HfF4(100) slab, reaction Hf* + 4 F* + 2 H(Me2amd)(g) → Hf vacancy + HfF2(Me2amd)2(g) + 2 HF(g) (Me2amd = N,N'-dimethylacetamidinate) at a top Hf atom (originally bonded to 6 F), surface area of 1.52 nm² per cell / RPBE//r²SCAN+rVV10 (remark: r2SCAN+rVV10 missed its lab check on which materials etch) / overall reaction energy per atom removed: 2.03 eV
cobalt metal [P63/mmc], randomly placed interstitial C atoms, 3.1 defects per 100 lattice sites, initialized ferromagnetically / r²SCAN on PBEsol geometries (remark: this functional tends to overestimate metals' moments) / mean size of an atom's magnetic moment: 1.69 μB / largest size of an atom's magnetic moment: 1.90 μB
dissociation step *CNH → *NH + *C on the (111) facet of Rh / r²SCAN+rVV10//rev-vdW-DF2 (remark: not checked against measurements; the slab's lower magnetic state isn't used) / reaction energy (each species adsorbed separately): -0.54 eV
Cs [Im-3m], r2SCAN structure / r²SCAN + SOC + Boltzmann transport with a constant mean free path (remark: the same calculation in r2SCAN missed its lab check) / ordinary weak-field Hall coefficient at 295 K (negative if electron-like): -7.65 ×10⁻¹⁰ m³/C
H interstitial in amorphous In-Ga-Zn-O (In:Ga:Zn = 1:4:1), number of atoms: 174, sample index: 6 / r2SCAN (remark: a learned potential made the glass; not checked against measurements; the RPA puts such levels lower in energy) / transition level below conduction band (+1/-1, between each charge's most stable site, counting only the hydride at -1): -0.58 eV / transition level below conduction band (+1/-1, between each charge's most stable site): -0.38 eV
amorphous phase of In-Ga-Zn-O with 4:2:3 cation stoichiometry, O atom (bonded to 2 In and 1 Zn; 2.75 Å from the defect) at an O vacancy (charge +2; the missing O was bonded to 1 Ga and 2 Zn; nearest metals Zn at 2.0 Å, Ga at 2.1 Å, Zn at 2.3 Å, In at 3.5 Å and Ga at 3.6 Å) / r2SCAN (remark: not checked against measurements; a learned potential made the glass; without the cell's charged background, about 0.2 eV higher per unit of positive charge; with the core hole its sign may differ) / initial-state O 1s binding-energy shift (relative to its element's mean in the defect-free film): -0.34 eV / initial-state O 1s binding-energy shift (relative to the same atom without the defect): 0.32 eV
B4C [Cm], interstitial Cl / G0W0@r²SCAN + r²SCAN relaxation energies (remark: a lower state may be missing; the host's gap may be too narrow; not converged with the cell's size; not checked against measurements) / transition level above valence band (-2/-3): 3.14 eV
formation of Mo(NH3)* and N(CH3)2* from Mo(N(CH3)2)(NH3)* on the Mo/N-terminated (001) facet of β-phase Mo2N / harmonic transition-state theory on RPBE//rev-vdW-DF2 / log10 of the forward rate constant in s⁻¹ (200 °C): 5.1 / log10 of the forward rate constant in s⁻¹ (300 °C): 6.7 / log10 of the forward rate constant in s⁻¹ (400 °C): 7.8 / log10 of the backward rate constant in s⁻¹ (300 °C, per site at unit coverages): 9.8
alpha-aluminium oxide [R-3c], point defect P_O, lowest-energy configuration for each charge state / DD-r²SCAN (remark: not checked against measurements) / relaxation volume (charge -1, Fermi level at the valence band top): 19.2 Å³ / relaxation volume (charge -1, Fermi level at the conduction band bottom): 11.1 Å³ / slope of the formation energy with tensile biaxial strain in the (001) plane (charge -1, Fermi level at the valence band top): -627 meV/% / slope of the formation energy with tensile strain under uniaxial stress along [100] (charge -1, Fermi level at the valence band top, minimum over orientations): -230 meV/% / slope of the formation energy with tensile strain under uniaxial stress along [100] (charge -1, Fermi level at the valence band top, maximum over orientations): -203 meV/%
the gas-phase dissociation MnBr3⁺ (rearranged) → MnBr2 + Br⁺ / ωB97M-V//ωB97X-D3(BJ) (remark: not checked against measurements) / dissociation energy at 0 K: 3.33 eV
amorphous HfO2 with 6.7 OH per nm², reaction O-[C4H12NSi]* + HfCpCl3 → O-Hf(C5H5)Cl2* + [C4H12NSi]Cl (HfCpCl3 = trichloro(cyclopentadienyl)hafnium) at a full inhibitor layer of bis(dimethylamino)dimethylsilane (bound by SiMe2(NMe2)2 + H* → SiC4H12N* + C2H7N; 1.7 per nm²), 1.19 nm² cell, gas at 10 Pa / transition-state theory on r²SCAN+rVV10 (remark: not checked against measurements; an unconfirmed saddle; one patch of a glass that a learned potential made; with estimated vibrations) / log10 of the net rate per site in s⁻¹, ignoring competing reactions (150 °C): -19.9 / log10 of the net rate per site in s⁻¹, ignoring competing reactions (250 °C): -16.5 / log10 of the net rate per site in s⁻¹, ignoring competing reactions (350 °C): -14.1
nitrogen at the coincidence-lattice interface of iridium (111) with the titanium-terminated (111) face of TiN, one impurity atom per 1.02 nm², near-coincidence match of 16:13 surface cells, in-plane rotation 13.9°, misfit accommodated by straining TiN 0.8% and 0.8% / PBEsol (remark: the same calculation in r2SCAN missed its lab check; an idealized interface, with no sites tried inside the TiN; the conductor would break within itself first) / Rice-Wang change in the work of separation per solute atom (negative if embrittling) (solute on the TiN fracture surface): -2.60 eV
AlH3Cl* + WCl4* → WHCl4* + AlH2Cl* on W(110) / RPBE//rev-vdW-DF2 (remark: this method puts whole depositions too far uphill) / reaction energy (each species adsorbed separately): -0.17 eV
Lu3Pt4 [R-3], r2SCAN-relaxed structure / HSE06 / ballistic conductance per area (across the (0001) plane): 0.315 ×10¹⁵ S/m² / ballistic conductance per area (across the (10-10) plane): 0.303 ×10¹⁵ S/m² / ballistic conductance per area (across the (11-20) plane): 0.304 ×10¹⁵ S/m² / ballistic conductance per area (across the (10-11) plane): 0.315 ×10¹⁵ S/m²
dried a-SiO2 substrate with strained Si exposed at the surface and free OH at 1.4 groups/nm², reaction O-H* + GeH4 → O-GeH3* + H2, 1.45 nm² surface unit cell, gas-phase pressure of 10 Pa / transition-state theory on rev-vdW-DF2//r²SCAN+rVV10 (remark: this method missed its lab check on sticking probabilities; one patch of a glass that a learned potential made; the slab has a lower form; with estimated vibrations) / log10 of the net rate per site in s⁻¹, ignoring competing reactions (150 °C): -17.2 / log10 of the net rate per site in s⁻¹, ignoring competing reactions (250 °C): -13.7 / log10 of the net rate per site in s⁻¹, ignoring competing reactions (350 °C): -11.3 / log10 of the net rate per site in s⁻¹, ignoring competing reactions (450 °C): -9.6
wurtzite AlN with 16.7% La on the cation sublattice, the La atoms occupying only every other basal plane, no external stress, supercell composition Al40La8N48 / LDA (remark: the same calculation in r2SCAN+rVV10 missed its lab check) / optical permittivity perpendicular to c: 5.73 / optical permittivity along c: 5.54
gaseous Zn(CH2SiMe3)Cl, name: chloro(trimethylsilylmethyl)zinc / ωB97X-D3(BJ) / Zn-C distance (center to ligand): 1.922 Å / Zn-Cl distance: 2.107 Å / C-Zn-Cl angle: 178 degrees
clean Cu(111), Si atom (bonded to 3 H, and to 2 Cu of the surface) of intact adsorbed Si2H6, adsorbed at an areal density of 1.14/nm² / PBEsol ΔSCF on r²SCAN+rVV10 geometries (remark: not checked against measurements; partly dissociated, with a bond stretched by over 18%; at best metastable, as a reacted form is lower) / core-level Si 2p3/2 binding-energy shift (relative to Si bonded to 3 H and Si in gaseous Si2H6, after adding the adsorbate-free surface's work function): -1.85 eV
[AuCl(H2O)3]²⁺(aq) ⇌ [AuCl(OH)(H2O)2]⁺(aq) + H⁺(aq) / ωB97M-V/C-PCM//B3LYP-D4 with no outer waters and a literature proton hydration energy (remark: the same calculation in ωB97M-V/SMD missed its lab check) / pKa at 25 °C: -24.5
hydrogen-covered silicon (001)-2×1 surface with its in-plane lattice parameter changed by +1.5%, reaction GeH4(g) + H* → GeH3* + H2(g) (exchange with a surface group; the molecule's Ge atom gives one of its own H atoms to the leaving group, and takes the surface's) at a surface Si atom, A = 2.44 nm² per surface cell / r²SCAN+rVV10 / length of the new Ge-Si bond in the product: 2.37 Å / length of the new Ge-H bond in the product: 1.53 Å
BBB adsorbate on γ-phase TiAl(110) with Al termination / RPBE//rev-vdW-DF2 (remark: the same calculation in rev-vdW-DF2 missed its lab check) / formation energy (against BH3(g) and H2(g)): -2.26 eV
dissociation of adsorbed cyclo[C(CH2CH3)CH2CH2CH2CH2CH2] into cyclo[C(CH2CH3)CH2CH2CH2CH2CH]* and H* on Mo(111) / rev-vdW-DF2 / C-H distance in the transition state (breaking bond): 1.48 Å / magnitude of the transition state's imaginary frequency (rigid slab): 863 cm-1 / net Bader charge on the adsorbate in the transition state: -0.66 e / zero-point correction to the forward barrier: -0.13 eV
acidic Si–O hydrolysis (cluster: Si(OSiH3)(OH)2-OSiH3, model for: SiO2, etchant: aq. H3O⁺), 1 M etchant plus 3 more explicit water molecules, associative channel, second alternative to the lowest channel identified / LC-ωPBE-D3(BJ)/SMD//B3LYP-D4 (remark: this method missed its lab check; probably too high, as the hydronium must stay beside the bond) / Gibbs energy barrier at 25 °C (largest rise from the reactants or any minimum reached first): 98.2 kJ/mol
reaction Ir(EtCp)(cod)* → Ir(EtCp)* + cod* on Ir(211), cod: 1,5-cyclooctadiene / harmonic transition-state theory on rev-vdW-DF2 (remark: this method missed its lab check on barriers; the barrier may be far too high, as the path may not begin at the reactant's lowest pose; the saddle is mainly another motion than the bond's breaking) / log10 of the forward rate constant in s⁻¹ (200 °C): -25.2 / log10 of the forward rate constant in s⁻¹ (300 °C): -18.1 / log10 of the forward rate constant in s⁻¹ (400 °C): -13.1 / log10 of the backward rate constant in s⁻¹ (300 °C, per site at unit coverages): -32.7 / log10 of the reaction probability per collision from the gas (300 °C): -0.2
gaseous CBr3I, name: tribromoiodomethane / ωB97M-V//ωB97X-D3(BJ) / I 5p share of the orbital emptied by vertical ionization: 79 % / Br 4p share of the orbital emptied by vertical ionization: 21 % / root-mean-square radius of the orbital emptied by vertical ionization: 2.0 Å
an extra Al atom in amorphous Si4O5N2, charge 0, mean over cells' lowest sites / r2SCAN (remark: not checked against measurements; a learned potential made the glass; charge or spin leaves the guest in some cells) / solution energy (against bulk Al): 0.08 eV / solution energy (against a free Al atom): -3.51 eV
gaseous Ge(NMe2)3, name: tris(dimethylamido)germanium / ωB97M-V without VV10//ωB97X-D3(BJ) / dipole moment: 0.09 D
β-Si3N4(0001) with 6.0 OH and 6.0 NH per nm², ordered monolayer of the silanetriol C6H8O3Si (O-H* + R-Si(OH)3 → O-Si(OH)2R* + H2O, R = phenyl), 4 molecules per nm², 2 per cell / r²SCAN+rVV10 on rev-vdW-DF2 geometries (remark: not checked against measurements; the silanes aren't cross-linked) / reaction energy per molecule (from the uncoated surface and the gas, negative if favourable): -0.87 eV
Cl replacing Si at the (011) twin boundary in C54-phase TiSi2, one solute atom per 1.13 nm², Miller indices for the setting with short a, intermediate b and long c / r2SCAN (remark: not checked against measurements) / segregation energy from a substitutional site in bulk TiSi2 (negative if bound) (most stable site): -0.11 eV
a shorted capacitor of tetragonal (P4mm) KNbO3 (001) between TiC(001) electrodes, 17 cation planes thick, ending in KO, rock-salt TiC strained to fit the film, abrupt single-domain model, planes counted from the interface that the polarization points away from / r²SCAN+rVV10 (remark: not checked against measurements; the electrode is strained by up to 8.1%) / out-of-plane polar cation-anion offset in cation plane 13: 0.03 Å / out-of-plane polar cation-anion offset in cation plane 14: 0.05 Å / out-of-plane polar cation-anion offset in cation plane 15: 0.01 Å / out-of-plane polar cation-anion offset in cation plane 16: 0.04 Å / out-of-plane polar cation-anion offset in cation plane 17: -0.14 Å
the gas-phase dissociation AlBr3(C2H4) → AlBr2(C2H4) + Br / CCSD(T)//ωB97X-D3(BJ) (remark: not checked against measurements) / bond dissociation energy at 0 K: 3.72 eV
*SiHOH → *OH + *SiH on the Si-terminated (112) facet of tetragonal-phase WSi2 / harmonic transition-state theory on RPBE//rev-vdW-DF2 (remark: a lower minimum than the products' lies just after the saddle) / log10 of the backward rate constant in s⁻¹ (300 °C, per site at unit coverages): 6.1